First-principles data

K2Na2IO6 (space group C2/m) | r2SCAN | hole mass m$_{h}$ at 13 degrees from [10$\bar{1}$] 13 m_e | hole mass along the b-axis 20 m_e | hole mass m$_{h}$ at 9 degrees from [101] 31 m_e
CsZnTiCl$_{6}$ (cesium zinc titanium chloride) (space group C2) | r2SCAN+U+rVV10 | hole mass along the b-axis 41 m_e
Cs$_{2}$LaPu$_{3}$O$_{12}$ (cesium lanthanum plutonium oxide) (space group C2/m) | r2SCAN | hole mass along the b-axis 4.9 m_e | effective hole mass along a direction 3° from the a axis 5.9 m_e
Mg$_{2}$InVO$_{6}$ (magnesium indium vanadium oxide) (space group R3) | r2SCAN | basal-plane hole effective mass 1.6 m_e | c-axis hole effective mass 6.1 m_e
MnInZrF$_{7}$ (manganese indium zirconium fluoride) (space group Cmcm) | r2SCAN+U | c-axis hole effective mass 7.2 m_e | hole mass along the b-axis 12 m_e | hole effective mass along [100] 16 m_e
KFePaO5 (space group C2/c) | r2SCAN+U | hole effective mass at 11° from the normal to the bc plane 2.6 m_e | m$_{h}$* (11° from c) 3.2 m_e | hole mass along the b-axis 19 m_e
SmGdO2Se (space group P3m1) | r2SCAN | basal-plane hole effective mass 0.62 m_e | c-axis hole effective mass 3.9 m_e
Mn(SO$_{4}$)F (space group P$\bar{1}$) | r2SCAN+U | hole mass m$_{h}$ at 28 degrees from [111] 3.1 m_e | m$_{h}$* (9° from c) 5.3 m_e | hole mass m$_{h}$ at 14 degrees from [1$\bar{1}$0] 14 m_e
C$_{4}$H$_{8}$CdO$_{6}$ (space group P2$_{1}$/c) | r2SCAN+rVV10 | hole mass m$_{h}$ at 19 degrees from [101] 1.8 m_e | hole mass along the b-axis 4.3 m_e | hole mass m$_{h}$ at 17 degrees from [10$\bar{1}$] 24 m_e
NaInW$_{2}$O$_{8}$ (sodium indium tungsten oxide) (space group P2/c) | r2SCAN | effective hole mass along the ab-plane normal 2.0 m_e | hole mass along the b-axis 8.1 m_e | hole effective mass along [100] 23 m_e
BrH₂Nd (space group R3̄m) | r2SCAN+rVV10 | basal-plane hole effective mass 0.19 m_e
C$_{12}$H$_{8}$F$_{3}$N$_{3}$O (space group P$\bar{1}$) | r2SCAN+rVV10 | effective hole mass along a direction 2° from the a axis 3.5 m_e | hole mass m$_{h}$ at 28 degrees from [01$\bar{1}$] 22 m_e